When an ordered monolayer of the amine C4H11N (R-NH2 → RNH2*, R = butyl) on bare Cu(111) (4.55 molecules per nm², 1 per cell) is calculated with rev-vdW-DF2 (remark: not checked against measurements), the reaction energy per molecule (from the uncoated surface and the gas, negative if favourable) is -0.84 eV, the reaction energy per area (from the uncoated surface and the gas, negative if favourable) is -3.8 eV/nm² and the work function of the uncoated surface is 5.07 eV. We ran CCSD(T)//ωB97X-D3(BJ) on the gas-phase ion-pair formation e⁻ + GaCl(NMe3) → GaCl⁻ + NMe3⁺ + e⁻ (remark: not checked against measurements) and found that its thermochemical threshold energy at 0 K is 8.23 eV. When the etch step (*O)(*Si)(*SiF)SiF + HF(g) → (*Si)(*SiF)SiF2···*OH (HF adding across the Si-O back bond; O inserted in one of its back bonds) on Si(100)-2×1 with the dangling bond of every dimer atom saturated by one F (A<sub>cell</sub> = 1.18 nm²) is calculated with r²SCAN+rVV10 (remark: not checked against measurements), the adsorption energy before reaction (negative if bound) is -0.44 eV, the reaction energy (from the separated reactants to the product) is 0.23 eV and the reaction energy (from the separated reactants to the product, at the best site found) is -0.02 eV. When a Zn atom (bonded to 4 O; 3.85 Å from the defect) at an O vacancy holding two H (charge +2; as one H on metal and a hydroxyl; the missing O was bonded to 3 In and 1 Ga; nearest metals Ga at 1.8 Å, In at 2.3 Å, In at 2.3 Å, In at 2.3 Å and In at 3.5 Å) in amorphous indium gallium zinc oxide with an atomic ratio of In:Ga:Zn = 5:1:3 is calculated with LAK on r²SCAN geometries (remark: such values missed their lab check; a learned potential made the glass), the quadrupole coupling C_Q of ⁶⁷Zn is 26.7 MHz. We ran transition-state theory on rev-vdW-DF2//r²SCAN+rVV10 on the reaction C4H10O3P* + H2 → BuPO3H2 + H* at a full inhibitor layer of butylphosphonic acid (bound by BuPO3H2 + OH* → PC4H10O3* + H2O; 0.7 per nm²) on methylated amorphous SiO2 (a model of SiOCH), with 2.8 Si-CH3 and 1.4 OH per nm² (1.45 nm² cell, gas at 10 Pa) (remark: r2SCAN+rVV10 missed its lab check on layers' densities and losses; one patch of a glass that a learned potential made; the slab may have a lower form) and found that its Arrhenius activation energy of the reaction from the adsorbed state (250 °C) is 1.56 eV, its log10 of the rate constant of the reaction from the adsorbed state in s⁻¹ (250 °C) is -4.7, its log10 of the reverse rate constant in s⁻¹ (250 °C) is 6.6 and its log10 of the reaction probability per collision (250 °C) is -18.0. We ran r²SCAN on a free-standing 0.71 nm thick (100) film of cubic CoSi<sub>2</sub> (No. 225) (5-atomic-layer slab, Si termination on both surfaces, ordered H overlayer adsorbed on the upper one at a coverage of 7.1 atoms/nm²) (remark: this method missed its lab check on elements' work functions) and found that its work function (mean of the top and bottom faces) is 4.78 eV. We ran r²SCAN ΔSCF on r²SCAN+rVV10 geometries on a C atom (bonded to H, N and 2 C; one of 2 alike) of intact adsorbed SiH3(NiPr2) on bare amorphous InGaZnO<sub>4</sub> substrate (adsorbed at an areal density of 0.86/nm²) (remark: its lab check passed, but had no case like this; one small patch, and a learned potential made the glass; partly dissociated, with a bond stretched by over 18%; at best metastable, as a reacted form is lower; a bond of the surface opens) and found that its core-level C 1s binding energy (from the vacuum level of the adsorbate-free surface, calibrated to one measured line) is 292.05 eV. We ran RPBE//rev-vdW-DF2 on ZrCp2 adsorbed on Si-terminated ZrSi2(021) (axes c < a < b) (remark: the same calculation in rev-vdW-DF2 missed its lab check) and found that its formation energy (against Zr(s), CH4(g) and H2(g)) is 10.69 eV. When an Ir interstitial defect (Ir<sub>i</sub>) in wurtzite GaN (No. 186) (total magnetic moment 0 μB for q = +1 and 1 μB for q = 0) is calculated with HISS, the mass-weighted displacement ΔQ between the charge states (+1/0) is 9.64 amu^½ Å and the largest displacement of an atom between the charge states (+1/0) is 0.52 Å. We ran r²SCAN with HSE06 band edges on an As substitutional on O (As<sub>O</sub>) in anatase TiO<sub>2</sub> (remark: a further charge may be stable; this method missed its lab check) and found that its highest stable charge is 7 e. When a Zn atom (bonded to 4 O; 3.68 Å from the defect) at an O vacancy holding two H (charge +2; as one H on metal and a hydroxyl; the missing O was bonded to 4 In; nearest metals In at 2.0 Å, In at 2.3 Å, In at 2.4 Å, In at 2.7 Å and In at 3.6 Å) in amorphous indium gallium zinc oxide with an atomic ratio of In:Ga:Zn = 2:1:1 is calculated with LAK on r²SCAN geometries (remark: such values missed their lab check; a learned potential made the glass), the quadrupole coupling C_Q of ⁶⁷Zn is -15.3 MHz. When Ru(0001) slab with adsorbed atomic I is calculated with detailed balance with unit sticking on r²SCAN+rVV10//rev-vdW-DF2 (remark: the same calculation in rev-vdW-DF2 missed its lab check on binding energies), the log10 of the desorption rate constant in s⁻¹ (200 °C) is -26.9, the log10 of the desorption rate constant in s⁻¹ (300 °C) is -19.8 and the log10 of the desorption rate constant in s⁻¹ (400 °C) is -14.7. We ran B2GP-PLYP-D3(BJ)//ωB97X-D3(BJ) on the gas-phase dissociative electron attachment e⁻ + Cr(acac)3 → Cr(acac)2 + acac⁻ (acac: acetylacetonato) (remark: not checked against measurements) and found that its thermochemical threshold energy at 0 K is 0.57 eV. When antipolar orthorhombic (Pbca) ZrO2 with La on 12.5% of the cation sites and Ta on 12.5% of the cation sites (stress-free, one quasi-random Zr24La4Ta4O64 cell) is calculated with r²SCAN+rVV10 (remark: not checked against measurements; the polar phase is strongly distorted), the energy relative to the polar Pca21 phase is 1.5 meV per formula unit. We ran r²SCAN+rVV10//rev-vdW-DF2 on TaI<sub>4</sub> on Al-terminated Al<sub>3</sub>Ta(110) (remark: the same calculation in rev-vdW-DF2 missed its lab check on binding energies) and found that its harmonic free energy of adsorption at 10 Pa (200 °C) is -2.05 eV, its harmonic free energy of adsorption at 10 Pa (300 °C) is -1.76 eV and its harmonic free energy of adsorption at 10 Pa (400 °C) is -1.48 eV. We ran HSE on the (110) twin boundary in monoclinic HfO2 (remark: not checked against measurements; a lower structure may exist; the cut leaves faces that lie above the crystal's plain ones) and found that its work of separation is 2.83 J/m². When Cd on Si's site in 4H-SiC (P63mc) (on the hexagonal site of Si, net spin 3 μB at charge +1 and 2 μB at charge 0) is calculated with r²SCAN (remark: such values missed their lab check), the emission width at 0 K (electron capture at charge +1) is 0.30 eV. We ran RPBE//rev-vdW-DF2 on AlHI(a) → AlH(a) + I(a) on NiAl(110)-Al/Ni (remark: this method puts whole depositions too far uphill) and found that its reaction energy (each species adsorbed separately) is 0.29 eV. When interstitial H in amorphous In-Ga-Zn-O with an In:Ga:Zn atomic ratio of 3:1:1 (168-atom supercell, sample 6) is calculated with HSE06 (relaxed in HSE06) + transition-state theory with r²SCAN prefactors (remark: a learned potential made the glass; the activation energy is too high, to judge by measurements), the log10 of the defect's diffusivity in cm²/s (charge +1, at 100 °C) is -21.0, the log10 of the defect's diffusivity in cm²/s (charge +1, at 200 °C) is -16.9, the log10 of the defect's diffusivity in cm²/s (charge +1, at 300 °C) is -14.3 and the log10 of the defect's diffusivity in cm²/s (charge +1, at 400 °C) is -12.4. We ran r²SCAN ΔSCF on r²SCAN+rVV10 geometries on a surface Ir atom (bonded to O and 9 Ir, and to O of the adsorbate; 1.1 Å below the adsorbate-free surface's top heavy atom; one of 2 alike) beside reacted H2O2 (split into 2 × OH (on Ir)) on Ir(111), with a quarter layer of O in fcc hollows (2×2) (coverage 0.98 per nm²) (remark: other products may be lower) and found that its core-level Ir 4f7/2 binding energy (from the Fermi level, calibrated to one measured line) is 61.12 eV, its core-level Ir 4f7/2 binding-energy shift (relative to the substrate's own line) is 0.31 eV, its initial-state part of the Ir 4f7/2 shift (relative to the substrate's own line) is 0.24 eV and its final-state (screening) part of the Ir 4f7/2 shift (relative to the substrate's own line) is 0.07 eV. When the oxidation of the Si–Si bond in the silicon cluster model Si(OH)<sub>3</sub>-SiH<sub>3</sub> by HO<sub>2</sub>⁻ in aqueous solution (stepwise oxidative pathway, 1 M etchant, 6 added explicit waters) is calculated with ωB97M-V/SMD//B3LYP-D4 (remark: this method missed its lab check), the electronic energy of the reactant complex relative to the separated reactants is -81.6 kJ/mol, the electronic energy of the first transition state relative to the separated reactants (Si-O forms) is -54.1 kJ/mol, the electronic energy of the intermediate relative to the separated reactants (adduct) is -68.4 kJ/mol, the electronic energy of the second transition state relative to the separated reactants (Si-O forms, Si-Si breaks, O-O breaks and H transfer) is -34.8 kJ/mol and the electronic energy of the product complex relative to the separated reactants is -627.0 kJ/mol. We ran PBE0-D3(BJ)//ωB97X-D3(BJ) on the gas-phase dissociative electron attachment e⁻ + Htriaz → CH3CHNNNHCH(CH3)2⁻ + CH3 (parent molecule: 1,3-diisopropyltriazene) (remark: not checked against measurements) and found that its thermochemical threshold energy at 0 K is 2.31 eV. When the gas-phase reaction CH3NHCN → CH3 + NHCN is calculated with PBE0-D3(BJ), the reaction enthalpy at 298 K is 307.4 kJ/mol and the reaction entropy at 298 K and 1 bar is 150 J/(mol K). When the Σ57 (774)[1-10] symmetric tilt grain boundary in bcc W is calculated with GGA-PBEsol (remark: the same calculation in r2SCAN missed its lab check), the grain boundary energy is 2.799 J/m².